DFT results

Within r2SCAN, an H atom (neighbours In at 1.89 Å (which has 4 O), In at 1.98 Å (5 O); nearest O at 2.65 and 2.82 Å) at an O vacancy holding two H (charge 0; as two H on metals; the missing O was bonded to 2 In and 1 Zn; nearest metals In at 2.0 Å, In at 2.4 Å, Zn at 3.2 Å, Ga at 3.3 Å and Ga at 3.6 Å) in amorphous InGaZnO4 (remark: such values missed their lab check, which had only other elements; a learned potential made the glass) is found to have a ²H NMR quadrupolar coupling parameter C_Q of 0.035 MHz and a ηQ of 0.77.
Within r2SCAN, an H atom (of a hydroxyl; nearest O at 0.972 and 2.23 Å; its O has In at 2.17 Å (which has 5 O), In at 2.29 Å (5 O), In at 2.38 Å (5 O)) at an O vacancy holding two H (charge +2; as one H on metal and a hydroxyl; the missing O was bonded to 4 In; nearest metals In at 2.0 Å, In at 2.2 Å, In at 2.3 Å, In at 2.5 Å and Ga at 3.5 Å) in non-crystalline In–Ga–Zn oxide with [In]:[Ga]:[Zn] = 3:1:2 (remark: such values missed their lab check, which had only other elements; a learned potential made the glass; includes a lasting rearrangement of the glass) is found to have a ²H NMR quadrupolar coupling parameter C_Q of 0.280 MHz and a ηQ of 0.04.